Computed values

With PBEsol+DMFT, we obtain for a (10-10)-oriented surface of RhIrTa (space group P63/mmc) (3.8 Å thick film) a largest long-lived d-shell local moment in the paramagnetic state of 0.041 μB, a maximum equal-time d-shell moment of 1.250 μB and a quasiparticle mass enhancement 1/Z of 1.028.
With PBEsol, we obtain for ScZrRh2 (space group Fm-3m) a density of electronic states g(E) within roughly 0.2 eV on either side of the Fermi level of 0.775 states/eV per atom and an average Fermi velocity of 4.182 10⁵ m/s.
With PBEsol, we obtain for ZrPd2Cu (space group Pmmn) a volume per atom of 15.2 A^3/atom.
Calculations on O_N in Ca3N (space group P63/mcm) (1 out of 6) with LDA yield a density of electronic states g(E) within roughly 0.4 eV on either side of the Fermi level of 0.611 states/eV per atom.
Calculations on neutral P_S in a sheet of CdAg2P2S6 (33-atom supercell, elemental reference states) with PET-OMat-S (machine-learned potential) yield a defect formation energy of 1.64 eV.
Calculations on a neutral Mo vacancy in HfTiMoNi (space group F-43m) (32-atom cell, from the pure elements) with PBEsol yield a defect formation energy of 0.77 eV.
With HSE06, we obtain for a (11-20)-oriented surface of ZnAgPdCa (space group R3m) (8.8 Å thick film) (remark: doubtful: it includes the strain energy of another functional's geometry) a surface energy of 0.88 J/m².
Calculations on a (100)-oriented surface of BiAgSTe (space group P4/nmm) (7.0 Å thick film) with HSE06 yield a density of electronic states g(E) within roughly 0.2 eV on either side of the Fermi level of 0.107 states/eV per atom.